* hcp Hf [P63/mmc]: DFT (r2SCAN) calculated density 13.26 g cm⁻³, signed distance to the hull of all other phases (positive above) 0 meV/atom, atomization energy per atom 6.36 eV atom⁻¹, density of states at the Fermi level 0.62 per eV per atom [experiment: density = 13.36 g/cm³ (298 K, theoretical (fully dense)), cohesive energy = 619.2 kJ/mol, or 6.418 eV per atom (atomisation enthalpy)]
* SnSb3S3Br5 [P1]: r2SCAN+rVV10 volume 28 Å3/atom
* FrScO₂ [P4/nmm, tetragonal]: r2SCAN+rVV10 volume 20 Å3/atom
* TiB [Cmcm, orthorhombic], NSP calculation: DFT (r2SCAN) enthalpy of formation -0.9 eV atom⁻¹ [experiment: TiB (orthorhombic, Pnma): formation enthalpy = -0.8302 eV/atom (298 K)]
* ordered InSe₀.₂₅S₀.₇₅ [Pmn2₁, orthorhombic]: an optimally tuned hybrid (PBE-based) tuned fraction of short-range exact exchange 37.4 %, spread of the Wannier function used for tuning 5.23 Å²
* PtMo₂O₈ [Pnnm, orthorhombic]: hybrid DFT (HSE06) computed band gap 3.5 eV
* YTcSi₂ [Cmcm, orthorhombic]: DFT (r2SCAN) calculated density 5.62 g cm⁻³, signed distance to the hull of all other phases (positive above) 105 meV/atom, atomization energy per atom 5.60 eV atom⁻¹, density of states at the Fermi level 0.55 per eV per atom
* CsSc₃Th₂Se₆ [R3̄m, rhombohedral]: DFT (r2SCAN) volume 25 Å3/atom